PBEsol ΔSCF on r2SCAN+rVV10 geometries run on Si(100)-(2×1), with one Br on each dimer atom, surface Si atom (bonded to 4 Si; 3.3 Å below the surface's top heavy atom; one of 8 alike) (remark: its lab check passed, but had no case like this) finished: Si 2p3/2 XPS binding energy on the vacuum scale with single-line experimental calibration = 104.69 eV, Si 2p3/2 BE shift from the substrate signal = -0.07 eV